Computed values

With DFT (PBEsol), we obtain for CuLu₃O₆ (P-1) (+2% [100] uniaxial strain) an energy difference ΔE with respect to the unstrained lattice of 2.454 meV atom⁻¹ and a tension-positive uniaxial stress of 3.224 GPa.
With WC, we obtain for BeLi₂GeSe₄ (I-4) (remark: doubtful: it includes the strain energy of another functional's geometry) a formation energy per atom of -0.79 eV/atom.